Computed values

We ran r²SCAN on Sc2HfZnN in P4/mmm (on the lattice of Sc2TiZnN) and found that its ρλ along the c-axis is 15.52 10⁻¹⁶ Ω m².

When MoCu2 in P6/mmm is calculated with r²SCAN, the ρλ along the c-axis is 5.726 10⁻¹⁶ Ω m².

When BaAuInGe2 in I-4m2 is calculated with PBEsol, the ρλ along the c-axis is 39.78 10⁻¹⁶ Ω m².

We ran PBEsol on Ti3WNi2 in P4/mmm (on the lattice of Ti3WIr2) and found that its ρλ along the c-axis is 10.51 10⁻¹⁶ Ω m².